Simulation summary

According to HSE06 on r2SCAN geometries, a Zn atom (bonded to 4 O; 2.98 Å from the defect) at an O vacancy holding one H (charge +1; as H on metal; the missing O was bonded to 1 Ga and 2 Zn; nearest metals Ga at 1.9 Å, Zn at 2.1 Å, Zn at 2.2 Å, Zn at 3.0 Å and Ga at 3.0 Å) in low-density a-InGaZnO₄ model with ρ = 5.24 g·cm⁻³ (remark: such values missed their lab check; a learned potential made the glass; includes a lasting rearrangement of the glass) has a nuclear quadrupole coupling constant C_Q of ⁶⁷Zn of -14.9 MHz.